Computed values

PBE+D3(BJ) gives a nanosheet of BiSSbTe2 [No. 160] (3 layers) a ⟨dNN⟩ of 2.940 Å, a vertical distance between the top and bottom atoms of 26.70 Å and an average layer-to-layer distance of 9.745 Å.